First-principles data

PBE predicts that AlGa3P4 in P-43m ((001) biaxial strain, ε = -2.4%) has a directionally averaged hole effective mass (harmonic mean) of 0.244 m0, a strain energy per atom of 10.48 meV atom⁻¹ and a mean in-plane normal stress in the tension-positive convention of -3.356 GPa.
PBEsol gives Ta2O5 in Pmmn a directionally averaged hole effective mass (harmonic mean) of 2.181 m0.
SCAN predicts that HfSnO4 in Pmn2_1 (under 20 GPa pressure) has a directionally averaged hole effective mass (harmonic mean) of 2.204 m0.
PBE predicts that AlAsO4 in I-4 ((001) biaxial strain, ε = -0.8%) (remark: doubtful) has a directionally averaged hole effective mass (harmonic mean) of 5.818 m0.
PBEsol gives HfNF in F-43m (remark: doubtful) a directionally averaged hole effective mass (harmonic mean) of 1.188 m0.
PBEsol predicts that YScAl2N4 in Pmm2 has a directionally averaged hole effective mass (harmonic mean) of 0.420 m0.
PBE predicts that LaHfNO2 in Pmma (using the LaTiNO2 cell parameters) has a directionally averaged hole effective mass (harmonic mean) of 0.554 m0.
GLLB-SC predicts that Mo4Te3S5 in Cm (-0.5% biaxial strain in the (100) plane) has a directionally averaged hole effective mass (harmonic mean) of 2.262 m0.
r2SCAN+D4 predicts that In3Al2P5 in I-4m2 ((001) biaxial strain, ε = -1%) has a directionally averaged hole effective mass (harmonic mean) of 0.276 m0.
LDA gives Lu2GaScO6 in P-6m2 a directionally averaged hole effective mass (harmonic mean) of 1.404 m0.
Measurements on AlSb (F-43m) find a hole mass of 0.4 m_e. PBE gives zinc blende AlSb a directionally averaged hole effective mass (harmonic mean) of 0.165 m0.
PBEsol gives monoclinic WO3 in P21/c (-1% biaxial strain in the (001) plane) (remark: doubtful) a directionally averaged hole effective mass (harmonic mean) of 1.775 m0.
r2SCAN predicts that SnSi3O8 in Cmmm (+1.12% shear strain between [010] and [001]) has a directionally averaged hole effective mass (harmonic mean) of 1.368 m0, a strain energy per atom of 0.447 meV atom⁻¹ and a shear stress of 1.468 GPa.
LDA gives Al2AsSb in P3m1 a directionally averaged hole effective mass (harmonic mean) of 0.244 m0, a modulus of rigidity (Hill average) of 32.78 GPa, a Hill Young's modulus E_H of 83.92 GPa, a single-crystal elastic constant C11 of 111.1 GPa and a single-crystal elastic constant C12 of 43.11 GPa.
PBE gives omeiite (OsAs2) in Pnnm (+0.5% biaxial strain in the (010) plane) a directionally averaged hole effective mass (harmonic mean) of 1.089 m0, a strain energy per atom of 0.927 meV atom⁻¹ and a mean in-plane normal stress in the tension-positive convention of 1.834 GPa.
PBEsol predicts that Al2O3 in R3m (+1.2% uniaxial deformation along [0001]) has a directionally averaged hole effective mass (harmonic mean) of 0.767 m0, a strain energy per atom of 1.399 meV atom⁻¹ and a longitudinal stress in uniaxial tension (+) or compression (−) of 4.343 GPa.